Calculated properties

Q: What does r2SCAN give for HfAuGa (P-6m2)?
A: The ρ_calc is 13.63 g/cc, the decomposition energy (negative if stable) is -23 meV per atom, the cohesive energy (E_coh) is 4.80 eV per atom and the density of states at the Fermi energy is 0.29 per eV per atom.

Task: estimate the GW (G0W0@r²SCAN) result for Si2OCl2 (C2/m) (start: r²SCAN).
Answer: calculated band gap 2.77 eV